hydroxylated monoclinic HfO2(-111), with 2.3 terminal OH and 2.3 bridging OH per nm², C atom (bonded to 3 H and Si; C-Si 1.87 Å) of intact adsorbed SiMe2Cl2, coverage 0.76 per nm²
functional: r2SCAN+rVV10
remark: partly dissociated, with a bond stretched by over 18%; at best metastable, as a reacted form is lower
shortest bond length C-H: 1.09 Å
longest bond length C-H: 1.10 Å
height above the adsorbate-free surface's top heavy atom: 1.6 Å

α-quartz silica, interstitial F atom complexed with Zr incorporated on the Si sublattice, charge 0, spin 1/2, about C1 symmetry, nucleus: Si with 4 O at 1.60 to 1.67 Å, 1.67 Å from the atom with the most spin
functional: DD-PBE0 on HSE06 geometries
remark: the isotropic part lacks core polarization
isotropic ²⁹Si hyperfine coupling a: 23.4 MHz
axial ²⁹Si hyperfine coupling b (A∥ = a + 2b): -0.89 MHz